Simulation summary

- CuVF6 [R-3, No. 148]: DFT (LDA) (remark: doubtful: it includes the strain energy of another functional's geometry) enthalpy of formation -2.54 eV/atom
- NaCuSe [P6_3/mmc, No. 194]: BEEF-vdW lowest zone-centre optic mode frequency (negative when imaginary) 55.13 cm^-1
- TaV5Nb [P-1, No. 2], pressure: 5 GPa: DFT (r2SCAN) d_max from V to its first coordination shell 3.257 Å, ΔV/V0 -2.530 %
- AgAlSiTe4 [I-4, No. 82], uniaxial ε_[001] = +2.4%, ε⊥ = 0: LAK (remark: doubtful) mh* (harmonic average over directions) 1.078 m0
- C26H12Te8 [P-1, No. 2]: rVV10 calculated Eg^dir 1.200 eV
- Gd2Rh3Al [R-3m, No. 166], pressure: 5 GPa: PBEsol+DMFT largest long-lived d-shell local moment in the paramagnetic state 0.019 Bohr magnetons, maximum instantaneous local moment of a d shell 1.181 Bohr magnetons, quasiparticle mass enhancement factor m*/mb 1.048
- Ru7Ni3 [C2/m, No. 12]: hybrid DFT (HSE06) density of states within about 0.2 eV of the Fermi energy 0.830 states/eV per atom
- NbCo3NiAg [R3m, No. 160], pressure: 6 GPa: DFT (LDA) magnetic moment 0.35 Bohr magnetons per atom
- InGaAl3Sb5 [R3m, No. 160], biaxially strained by -3% in the (0001) plane: DFT (r2SCAN) strain-induced change in total energy 21.16 meV atom⁻¹, mean in-plane stress σ∥ (positive = tensile) -3.855 GPa
- RbMgBiCl6 [P312, No. 149], pressure: 3 GPa: PET-MAD-S 1.6 (machine-learned potential) volume 27.8 Å³/atom
- RuNiSi [P4/nmm, No. 129]: WC magnetic moment 0.25 Bohr magnetons per atom
- Mo4ZrSTe9 [Cm, No. 8]: r²SCAN+rVV10 enthalpy of formation -0.45 eV/atom